DFT results

With HSE06, we obtain for HfWSe4 (No. 10) (under biaxial strain of +1.5% in the (001) plane) an electronic density of states near the Fermi level (within about 0.2 eV) of 0.458 states/eV per atom.
With r2SCAN+SOC, we obtain for NiAs-type NbS (P63/mmc) (-0.75% uniaxial strain along [11-20]) an electronic density of states near the Fermi level (within about 0.2 eV) of 0.657 states/eV per atom, an average vF of 5.340 10⁵ m/s, a strain-induced change in total energy of 0.469 meV/atom and a uniaxial stress (tension positive) of -1.240 GPa.
With SCAN, we obtain for CoCrCl6 (No. 148) an electronic density of states near the Fermi level (within about 0.2 eV) of 0.596 states/eV per atom, a spin polarization near the Fermi level of -90.95 % and a maximum spin magnetic moment on a single atom of 2.714 μ_B.
With PBEsol, we obtain for TaTi4W5 (No. 123) an electronic density of states near the Fermi level (within about 0.2 eV) of 1.422 states/eV per atom, a Voigt–Reuss–Hill shear modulus of 50.39 GPa, a Hill-averaged Young's modulus of 140.2 GPa, an elastic stiffness constant C11 of 278.8 GPa, an elastic stiffness constant C12 of 174.5 GPa and an elastic stiffness constant C13 of 183.9 GPa.
With r2SCAN+rVV10, we obtain for Ta3Pd2PtIn3 (P-62m) an electronic density of states near the Fermi level (within about 0.2 eV) of 0.614 states/eV per atom.
With HSE06, we obtain for IrRh7 (No. 225) an electronic density of states near the Fermi level (within about 0.2 eV) of 0.887 states/eV per atom, a Voigt–Reuss–Hill shear modulus of 186.4 GPa, a Hill-averaged Young's modulus of 465.3 GPa, an elastic stiffness constant C11 of 505.1 GPa, an elastic stiffness constant C12 of 208.8 GPa and an elastic stiffness constant C44 of 217.4 GPa.
With r2SCAN+rVV10, we obtain for MnNiS2 (No. 115) an electronic density of states near the Fermi level (within about 0.2 eV) of 0.480 states/eV per atom and an average vF of 3.379 10⁵ m/s.
With SCAN, we obtain for MnCo2 (No. 227) an electronic density of states near the Fermi level (within about 0.2 eV) of 0.871 states/eV per atom, a spin polarization near the Fermi level of -66.34 % and a maximum spin magnetic moment on a single atom of 3.787 μ_B.
Calculations on Sc3Rh2Pt (No. 123) (under biaxial strain of -2% in the (001) plane) with HSE06 (remark: doubtful: the k-mesh, or the interpolation on it, may be too coarse) yield an electronic density of states near the Fermi level (within about 0.2 eV) of 0.375 states/eV per atom, a strain-induced change in total energy of 13.09 meV/atom and a ⟨σ∥⟩ (tension positive) of -6.127 GPa.
With LAK, we obtain for InB3NP3 (No. 6) (at 3 GPa) an electronic density of states near the Fermi level (within about 0.2 eV) of 0.170 states/eV per atom.
With MS-PBEl, we obtain for Sr2AuAl (R3m) an electronic density of states near the Fermi level (within about 0.2 eV) of 0.845 states/eV per atom and an average vF of 3.847 10⁵ m/s.
With HSE06, we obtain for Ni2Cu3 (No. 71) (under biaxial strain of -1% in the (100) plane) an electronic density of states near the Fermi level (within about 0.2 eV) of 0.276 states/eV per atom and a maximum spin magnetic moment on a single atom of 0.900 μ_B.
With LDA, we obtain for CoNi7 (No. 225) (under biaxial strain of -1.5% in the (001) plane) an electronic density of states near the Fermi level (within about 0.2 eV) of 1.514 states/eV per atom, a spin polarization near the Fermi level of -79.16 %, a maximum spin magnetic moment on a single atom of 1.590 μ_B, a strain-induced change in total energy of 4.980 meV/atom and a ⟨σ∥⟩ (tension positive) of -5.491 GPa.
Calculations on Ti3Ge (No. 223) with LDA yield an electronic density of states near the Fermi level (within about 0.2 eV) of 1.469 states/eV per atom, a Voigt–Reuss–Hill shear modulus of 64.65 GPa, a Hill-averaged Young's modulus of 169.1 GPa, an elastic stiffness constant C11 of 252.9 GPa, an elastic stiffness constant C12 of 93.17 GPa and an elastic stiffness constant C44 of 56.09 GPa.
Calculations on HgIn7 (No. 225) with HSE06 yield an electronic density of states near the Fermi level (within about 0.2 eV) of 0.430 states/eV per atom.
With r²SCAN, we obtain for Sc3Cu2Zn (No. 123) an electronic density of states near the Fermi level (within about 0.2 eV) of 0.625 states/eV per atom.